r2SCAN gives O6PbRuSrZr (Pmmm) (remark: doubtful: it includes the strain energy of another functional's geometry) a heat of formation of -2.4 eV per atom. Measurements on InP (F-43m) find a formation enthalpy of -88.7 kJ/mol (298 K). r2SCAN predicts that rock-salt InP (Fm-3m) has a heat of formation of -0.1 eV per atom. PET-OMat-S (machine-learned potential) gives B5Nb2Ta2W (R-3m) a heat of formation of -0.6 eV per atom. PBEsol predicts that CdHgSe3Zn (C222) has a heat of formation of -0.5 eV per atom. SevenNet-0 (machine-learned potential) predicts that magnesium silicon nitride (R-3m) has a heat of formation of -0.9 eV per atom. rVV10 predicts that Ge5N8Si (Pm) (remark: doubtful: it includes the strain energy of another functional's geometry) has a heat of formation of -0.2 eV per atom. PET-OMat-S (machine-learned potential) gives MoN3Ta2 (P-6) a heat of formation of -0.8 eV per atom. r2SCAN+D3(BJ) gives AuNdSn (P6_3mc) (remark: doubtful: it includes the strain energy of another functional's geometry) a heat of formation of -0.9 eV per atom.